* Ga₂GeSiO₇ in Cm: AM05 computed minimum direct band gap 2.824 eV